crystal; space group; system; theory; result
uranium trioxide; Pm-3m; (100) surface; r2SCAN+rVV10; E_surf 0.63 J m⁻²
Ba4Ag3F11; R3m; -; r2SCAN+rVV10; V/N 18.8 Å³ per atom
Rh2BeH2; I4/mmm; -; DFT-PBE; "theoretical density 8.57 g/cm3; ΔE vs. competing phases 41 meV per atom; cohesive energy per atom 4.14 eV/atom; DOS at EF 0.40 per eV per atom"
Au on Pd(100) at −2% strain, at 380 K and 0.2 ML/s; -; -; PBE barriers and bonds in kinetic Monte Carlo; "base-10 logarithm of the areal density of islands in cm⁻² 12.14; bare seed fraction at 1 ML 1.46 %"